Calculated properties

| Compound | Symmetry | Theory | Electron effective mass for density of states calculations [m₀] | N$_{C}$ (300 K) [cm⁻³] | E(next same-spin CB) − E(lowest CB) [eV] | Hole effective mass m$_{h}$* [m₀] | DOS effective mass m*$_{DOS}$ (holes) [m₀] | Valence band effective density of states N$_{v}$ at 300 K [cm⁻³] |
|---|---|---|---|---|---|---|---|---|
| Fr2WI6 | Fm-3m | r2SCAN+U+rVV10 | 3.2 | 1.4e+20 | 1.13 | 1.2 | 3.0 | 1.3e+20 |